{"formula": "monoclinic HfO2", "case": "Nb_{Hf}-N_{O} complex, charge +1, spin 1/2, on the O site with 3 Hf at a mean 2.08 Å, about C1 symmetry, nucleus: O with 3 Hf at 2.04 to 2.13 Å, 2.79 Å from the atom with the most spin", "xc": "DD-PBE0 on HSE06 geometries", "remark": "this charge is never the stable one", "isotropic ¹⁷O hyperfine coupling a [MHz]": -6.06, "axial ¹⁷O hyperfine coupling b (A∥ = a + 2b) [MHz]": -4.21, "net spin on the atom (in its Voronoi cell) [electrons]": 0.024}